1. TaN in P6̄m2, #187, V_N–Cl complex, Cl coordination: 6 Ta + 8 N, vacancy E_f included, Cl ref.: HCl with H₂ evolved, N ref.: pure element: RPBE on rescaled r2SCAN geometries (remark: not checked against measurements) heat of solution without zero-point correction 6.38 eV, solution energy with zero-point vibrational energy (ZPVE) evaluated at the r2SCAN level 6.42 eV
2. bixbyite In₂O₃ in Ia3̄, #206, W_In–C_O complex, charge-state-specific ground-state geometry: r2SCAN meta-GGA (remark: not checked against measurements) ΔV_rel (q = +3, EF = EV) 4.6 Å3, relaxation volume in charge state +3 with the Fermi level at the conduction band minimum 20.8 Å3, min. slope of formation energy vs. (001) biaxial tensile strain across orientational variants of the defect, q = +3, EF = VBM -99 meV/%, largest (most positive) strain derivative of the formation energy among defect orientations, (001) biaxial tension, charge state +3, Fermi level at the valence band maximum -3 meV/%, strain derivative of the defect formation energy for uniaxial stress along [110] (tensile strain positive), charge state +3, EF at the VBM, minimum over defect orientations -55 meV/%, max. dE_f/dε over orientations (uniaxial stress ∥ [110], tensile ε > 0, q = +3, EF = E_VBM) 22 meV/%